DFT results

formula  space group  system  theory  δ(Os) relative to the ¹⁸⁹Ir source [mm/s]  Os Mössbauer quadrupole coupling constant e²qQ [mm/s]  electric field gradient V_zz at Os [×10²¹ V/m²]  EFG asymmetry (Os)
Os2NBr8  C2/m, no. 12  189Os Mössbauer parameters  r2SCAN+rVV10  -0.09  -7.99  -11.2  0.51
marcasite-type OsP2  Pnnm, no. 58  189Os Mössbauer parameters  r2SCAN  0.19  30.27  42.5  0.65